{"formula": "TaN", "sg": "P-6m2, No. 187", "case": "chromium on the tantalum site", "xc": "DFT-r2SCAN", "Cr Bader charge [e]": 1.03, "μ(Cr) [μB]": 1.95, "relaxation volume [Å³]": -3.0, "minimum Cr-N distance [angstrom]": 2.16, "minimum Cr-Ta distance [angstrom]": 2.79}
{"formula": "V on Ta's site in amorphous Cu50Ta50", "case": "mean over sites", "xc": "RPBE on r²SCAN geometries", "remark": "not checked against measurements; a learned potential made the glass; only 2 sites gave a value", "substitution energy with bulk V and bulk Ta as reference states [eV]": 0.11}